First-principles data

1. triclinic SiGe3C2O2S2 (P1): LAK (remark: doubtful: it includes the strain energy of another functional's geometry) energy of mixing from Ge2COS and Si2COS in the Cc structure -10.98 meV/atom